| Formula | Space group | Case | Method | Remark | Result |
|---|---|---|---|---|---|
| Tl2Mn2O7 | Fd-3m | (111) surface | RPBE | - | O adsorption energy (RPBE) 2.80 eV |
| kagome FeSn | P6/mmm | (0001) surface | RPBE | - | O adsorption energy (RPBE) -0.15 eV |
| copper nickel oxide Cu3NiO6 | Cmmm | (021) surface plane | RPBE | relaxed again to an a axis 7% longer than its try's | O adsorption energy (RPBE) 2.15 eV |
| tetragonal iron chromite (001) surface | - | - | RPBE | - | O adsorption energy (RPBE) -0.66 eV; ΔE_CO* (RPBE) -0.76 eV; RPBE adsorption energy of O relative to that of CO 0.10 eV |
| Mo-Os-Ir compound Mo5Os4Ir15 | P-6m2 | (0001) surface plane | RPBE | - | O adsorption energy (RPBE) -0.10 eV; N adsorption energy (RPBE) -0.25 eV; RPBE adsorption energy of N relative to that of O -0.15 eV |
| Ca-Hg-In compound CaHg2In | Fm-3m | (110) surface plane, slab: large | RPBE | relaxed again to a volume 14% larger than its try's | O adsorption energy (RPBE) -0.54 eV |
| Mo4SiB2 (010) surface | Cmmm | - | RPBE | - | O adsorption energy (RPBE) -0.56 eV |
| Nd2Ni12As7 | P-6 | (10-10) surface | RPBE | - | O adsorption energy (RPBE) -1.09 eV; C adsorption energy (RPBE) 2.83 eV; RPBE adsorption energy of C relative to that of O 3.91 eV |
| bismuth palladium telluride BiPd2Te2 | P63/mmc | (0001) surface plane | RPBE | - | O adsorption energy (RPBE) 2.24 eV; ΔE_OH* (RPBE) 1.21 eV; RPBE adsorption energy of O relative to that of OH 1.03 eV |
| InTlPtPdBa (112) surface | P4/nmm | - | RPBE | - | O adsorption energy (RPBE) 0.41 eV; ΔE_CO* (RPBE) -1.08 eV; RPBE adsorption energy of O relative to that of CO 1.49 eV |
| Ti2CdN | C2/m | (001) surface, slab: large | RPBE | - | O adsorption energy (RPBE) 1.30 eV |
| platinum silver fluoride Pt8Ag14F | P2/m | (001) surface plane | RPBE | - | O adsorption energy (RPBE) 2.55 eV; ΔE_OOH* (RPBE) 4.39 eV; RPBE adsorption energy of O relative to that of OOH -1.84 eV |
| Li-Th-Cu compound LiThCu4 | F-43m | - | RPBE | - | O adsorption energy (RPBE) -1.67 eV |
| cerium tantalum carbide Ce2Ta2C3 | C2/m | (001) surface plane | RPBE | - | O adsorption energy (RPBE) -2.13 eV |
| Y-Pd-Cu compound YPd4Cu | I4/mmm | (116) surface plane | RPBE | - | O adsorption energy (RPBE) 0.39 eV; ΔE_CO* (RPBE) -1.66 eV; RPBE adsorption energy of O relative to that of CO 2.05 eV |
| manganese palladium germanide MnPdGe | P-62m | (11-21) surface plane, slab: large | RPBE | - | O adsorption energy (RPBE) 0.30 eV |
| cobalt germanide Co4Ge | I4/m | (132) surface plane | RPBE | relaxed again to a c axis 23% longer than its try's | O adsorption energy (RPBE) -0.06 eV; N adsorption energy (RPBE) -0.26 eV; RPBE adsorption energy of N relative to that of O -0.20 eV |
| W7Ti2CsSi18N36 (0001) surface | P-6m2 | slab: large | RPBE | - | O adsorption energy (RPBE) 3.32 eV |
| L12 Pt3Ag | Pm-3m | (111) surface | RPBE | - | O adsorption energy (RPBE) 1.44 eV; ΔE_OOH* (RPBE) 4.00 eV; RPBE adsorption energy of O relative to that of OOH -2.57 eV |
| V-Cu compound V3Cu4 | I4/mmm | (001) surface plane | RPBE | - | O adsorption energy (RPBE) 0.93 eV; ΔE_CO* (RPBE) -0.80 eV; RPBE adsorption energy of O relative to that of CO 1.73 eV |
| Pd4B | Fdd2 | (111) surface | RPBE | - | O adsorption energy (RPBE) 0.00 eV; ΔE_CO* (RPBE) -1.17 eV; RPBE adsorption energy of O relative to that of CO 1.17 eV |
| neptunium molybdenum sulfide NpMo6S8 | R-3 | (11-20) surface plane | RPBE | - | O adsorption energy (RPBE) -0.14 eV; ΔE_CO* (RPBE) -0.99 eV; RPBE adsorption energy of O relative to that of CO 0.85 eV |
| silver aluminum carbide Ag2Al3C | P-3m1 | (0001) surface plane, slab: large | RPBE | - | O adsorption energy (RPBE) 1.91 eV |
| MnSnAs2 | I-42d | (101) surface | RPBE | - | O adsorption energy (RPBE) 0.16 eV; ΔE_CO* (RPBE) -0.32 eV; RPBE adsorption energy of O relative to that of CO 0.48 eV |